The point defect Va_Sr^0 in Ir3MgSb4Sr2 [P-4m2, #115] (30 atoms/cell) was studied in r2SCAN meta-GGA, where its mean outward shift of the defect site's first shell of neighbours equals -0.030 Å and its largest shift of a host atom equals 0.206 Å. The point defect Va_Li^0 in LiNaS4Ta2 [P-3m1, #164] (72 atoms/cell) was studied in r2SCAN meta-GGA, where its mean outward shift of the defect site's first shell of neighbours equals 0.000 Å and its largest shift of a host atom equals 0.077 Å. Within DFT (PBEsol), the point defect Va_Ti^0 (site 1 of 3) in O8SiTi3 [Pm, #6] (24 atoms/cell) is found to have a mean outward shift of the defect site's first shell of neighbours of 0.204 Å and a largest shift of a host atom of 1.244 Å. The point defect Se_Si^0 in Ba2Se5Si [Cm, #8] (32 atoms/cell) was studied in r2SCAN meta-GGA, where its mean outward shift of the defect site's first shell of neighbours equals 0.170 Å and its largest shift of a host atom equals 0.777 Å. Within r2SCAN meta-GGA, a neutral Sb vacancy in YNi4Sb2 [P42/mnm] (28-atom cell) is found to have a mean outward shift of the defect site's first shell of neighbours of -0.040 Å and a largest shift of a host atom of 1.407 Å. Within r2SCAN meta-GGA, the point defect Va_Ge^0 (site 5 of 5) in Ge7Sn [C2/m, #12] (32 atoms/cell) (remark: doubtful: a label or description may not fit the structure that was computed) is found to have a mean outward shift of the defect site's first shell of neighbours of -0.598 Å and a largest shift of a host atom of 2.240 Å. The point defect Va_Al^0 (site 2 of 4) in Al7Ti [C2/m, #12] (32 atoms/cell) was studied in DFT (PBEsol), where its mean outward shift of the defect site's first shell of neighbours equals -0.037 Å and its largest shift of a host atom equals 0.082 Å. Within DFT (PBEsol), a neutral Ni vacancy in Heusler MnNi2Sb [Fm-3m] (32-atom cell) is found to have a mean outward shift of the defect site's first shell of neighbours of -0.050 Å and a largest shift of a host atom of 0.052 Å.